Simulation summary

formula	symmetry	method	formation energy from the elements [eV/atom]
Ti3HfCa4O12	P2_1/c	HSE06	-3.3
Ti2BC	C2/m	r²SCAN	-1.0
Hf2CdSrO6	R-3	r²SCAN	-3.2
SrTb3Sc2Mg2Ge4H3	P4/nmm	r²SCAN	-0.7
Ag5Cu	P-62m	r²SCAN	0.1
K7Cs2Sb3	P-3m1	optB86b-vdW	-0.5
Bi7Ni4AsO24	Cmme	r²SCAN+U	-1.1
HfRhAl6Ag8F32	P-1	r²SCAN	-2.8
SnZn2Se4	I-4	r²SCAN+rVV10	-0.6
SnGa2MgLi4O8	P4_3	r²SCAN	-2.2
Sc3Ta2TlB8Bi	P3m1	r²SCAN	-0.7
Mg3BN3	P4/mmm	r²SCAN	-1.0
ZnRh2Ru3Si4	C2/m	r²SCAN	-0.6
MoCu3AsSe3	I-43m	r²SCAN	-0.3
ZnHoPO	P4/nmm	r²SCAN	-2.1
LaBN2	R-3c	HSE06	-1.4